First-principles data

Within RPBE, a single Ni adatom on Ni(110) is found to have a d_min(adatom–Ni) at the saddle point of the lowest-energy hopping path of 2.27 Å, a perpendicular height at the transition state for the most favourable hop, referenced to the clean surface's highest atom of 1.11 Å, a Bader charge at the transition state of the lowest-barrier hop of 0.02 e and a Hirshfeld spin moment (absolute value) of the diffusing adatom at the top of the lowest hopping barrier of 0.90 μB. Within GGA-PBEsol, a single copper adatom on two pseudomorphic layers of Ni on Cu(100) (remark: the added element's arrangement is assumed) is found to have a d(ad–Ni), shortest, most stable site of 2.37 Å, a height h at the preferred adsorption site, above the top atom of the clean surface of 1.52 Å, a Bader charge at the most stable site of 0.02 e and a size of the adatom's Hirshfeld spin moment at its lowest-energy binding site of 0.01 μB.